First-principles data

compound & space group & system & method & work function Φ [eV] \\
\hline
(10-10) Ti$_3$CN$_2$ surface & #164 & t$_{film}$ = 7.8 Å & revPBE & 3.43 \\